Calculated properties

At the r2SCAN with half a core hole level, an O atom (of a hydroxyl; neighbours Ga at 1.83 Å (which has 4 O), Zn at 2.00 Å (4 O); H at 1.035 Å; 1.04 Å from the defect) at interstitial H (charge +1; as a hydroxyl; nearest metals Ga at 2.3 Å, Zn at 2.3 Å, Ga at 2.4 Å, Ga at 2.6 Å and Zn at 2.8 Å) in non-crystalline Ga-Zn oxide of metal composition Ga:Zn = 1:1 (smeared by 1 eV, energy axis anchored to the peak position measured for ZnO) (remark: such values missed their lab check; a learned potential made the glass) shows an onset of the O K-edge absorption (where the cross-section reaches 0.25 Mb) of 533.67 eV, a centroid of the O K-edge absorption (over 528 to 548 eV) of 540.46 eV, a peak energy of the O K-edge absorption (1st of 3 peaks) of 538.6 eV, a peak energy of the O K-edge absorption (2nd of 3 peaks) of 541.9 eV and a peak energy of the O K-edge absorption (3rd of 3 peaks) of 546.9 eV.